DFT results

r2SCAN+rVV10 predicts that triclinic Rb2SnTe3 (P-1, No. 2) has a B0 of 13 GPa.

r2SCAN gives TiRh3Ir8 (P-3m1) a B0 of 336 GPa.

r2SCAN gives orthorhombic divanadium phosphide (V2P) (Pnma, No. 62) a B0 of 219 GPa.

r2SCAN gives cubic Fe22GaB6 (F-43m, No. 216) a B0 of 184 GPa.

r2SCAN predicts that Zr2AlSi3 (Amm2) has a B0 of 126 GPa.

r2SCAN+rVV10 gives CsRb2Mg2Cl7 (I4/mmm) a B0 of 30 GPa.

r2SCAN gives tetragonal Ba2Nb7O8Cl2 (I4/mmm, No. 139) a B0 of 111 GPa.

r2SCAN+rVV10 gives K3Na5Ba4O8 (P-3m1) a B0 of 50 GPa.

r2SCAN predicts that monoclinic Zr36Au17C17PS (Cm, No. 8) has a B0 of 154 GPa.

r2SCAN+rVV10 predicts that rhombohedral Sr2Ca4Zn2As2Se5 (R-3m, No. 166) has a B0 of 56 GPa.

r2SCAN predicts that Ge5Si3 (P-43m) has a B0 of 81 GPa.

r2SCAN+rVV10 gives monoclinic InSb3Se6 (P2_1/m, No. 11) a B0 of 27 GPa.

r2SCAN predicts that tetragonal tantalum tetratelluride (TaTe4) (P4/ncc, No. 130) has a B0 of 38 GPa.

r2SCAN+rVV10 gives orthorhombic Mg30SnSe32 (Amm2, No. 38) a B0 of 65 GPa.

r2SCAN gives hexagonal niobium metal (Nb) (P6/mmm, No. 191) a B0 of 171 GPa. In the lab, Nb (Im-3m) shows a bulk modulus of 171 GPa (isothermal, K' fixed at ultrasonic value, high-pressure X-ray diffraction).

r2SCAN predicts that cubic Sr7Pd5Pt12 (P-43m, No. 215) has a B0 of 120 GPa.

r2SCAN+rVV10 predicts that tetragonal Cd14GeSe16 (I-42m, No. 121) has a B0 of 42 GPa.

r2SCAN predicts that hexagonal SrFe2Ni3 (P6/mmm, No. 191) has a B0 of 118 GPa.

r2SCAN predicts that hexagonal Sc2Re3Al (P6_3/mmc, No. 194) has a B0 of 192 GPa.

r2SCAN predicts that Sc3Zr4Ir4Cu3Sn3Sb4 (C2) has a B0 of 125 GPa.

r2SCAN predicts that Sc4Hf4C7 (P2/m) has a B0 of 170 GPa.

r2SCAN predicts that monoclinic K2Zn2HfSeS4 (C2/c, No. 15) has a B0 of 32 GPa.

r2SCAN predicts that monoclinic HfZr4N6 (C2/m, No. 12) has a B0 of 222 GPa.

r2SCAN predicts that tetragonal LiTaWO6 (P-42_1m, No. 113) has a B0 of 122 GPa.